{"formula": "C₂₄H₁₆O₄", "sg": "C2", "xc": "r2SCAN+rVV10", "hole mass (at 6° from a) [m_e]": 23}
{"formula": "BaVO₃", "sg": "C222₁", "xc": "r2SCAN+U", "hole mass (along b) [m_e]": 2.3, "hole mass (along c) [m_e]": 3.5, "hole mass (along a) [m_e]": 4.6}
{"formula": "C₁₀H₁₀N₂O₄", "sg": "P2₁/c", "xc": "r2SCAN+rVV10", "hole mass (at 15° from [10−1]) [m_e]": 9.6, "hole mass (at 4° from [101]) [m_e]": 24}
{"formula": "KAg₂VCl₆", "sg": "R3", "xc": "r2SCAN+U+rVV10", "hole mass (in the ab plane) [m_e]": 4.9, "hole mass (along c) [m_e]": 5.6}
{"formula": "C₂₆H₁₆N₂S₂", "sg": "P1̄", "xc": "r2SCAN+rVV10", "hole mass (along [011]) [m_e]": 0.52, "hole mass (at 13° from [01−1]) [m_e]": 28}
{"formula": "K2Y2TiS6", "sg": "C2/m", "xc": "r2SCAN+rVV10", "hole mass (along b) [m_e]": 0.43, "hole mass (along a) [m_e]": 0.67, "hole mass (normal to the ab plane) [m_e]": 13}
{"formula": "C₁₀H₄F₂O₂S", "sg": "Pnma", "xc": "r2SCAN+rVV10", "hole mass (along c) [m_e]": 6.2, "hole mass (along a) [m_e]": 49}
{"formula": "BaCuOsO₆", "sg": "C2", "xc": "r²SCAN", "hole mass (along a) [m_e]": 1.9, "hole mass (along b) [m_e]": 2.6}
{"formula": "CaGe₃Cl₈", "sg": "Cm", "xc": "r2SCAN+rVV10", "hole mass (along b) [m_e]": 0.21, "hole mass (along c) [m_e]": 2.8}
{"formula": "LaYTeO₆", "sg": "P3̄1c", "xc": "r²SCAN", "hole mass (in the ab plane) [m_e]": 3.8, "hole mass (along c) [m_e]": 5.3}
{"formula": "C₁₄H₁₄N₄", "sg": "P1̄", "xc": "r2SCAN+rVV10", "hole mass (at 17° from [110]) [m_e]": 6.3, "hole mass (at 23° from [1−1−1]) [m_e]": 8.8, "hole mass (at 11° from [101]) [m_e]": 16}
{"formula": "LiAuThTe₃", "sg": "Cmcm", "xc": "r2SCAN+rVV10", "hole mass (along a) [m_e]": 0.22, "hole mass (along c) [m_e]": 0.98}
{"formula": "Tl₂SrPu₃O₁₂", "sg": "C2/m", "xc": "r²SCAN", "hole mass (along b) [m_e]": 3.8, "hole mass (along c) [m_e]": 9.1}
{"formula": "dolerophanite (copper oxysulfate)", "xc": "r²SCAN", "hole mass (at 8° from a) [m_e]": 17, "hole mass (at 8° from the normal to the ab plane) [m_e]": 37, "hole mass (along b) [m_e]": 40}
{"formula": "Cs2KI3", "sg": "P-3m1", "xc": "r2SCAN+rVV10", "hole mass (in the ab plane) [m_e]": 3.2, "hole mass (along c) [m_e]": 3.9}
{"formula": "C₉H₂₃N₃Si", "sg": "P1̄", "xc": "r2SCAN+rVV10", "hole mass (at 8° from c) [m_e]": 3.0, "hole mass (at 8° from b) [m_e]": 12, "hole mass (at 10° from the normal to the bc plane) [m_e]": 24}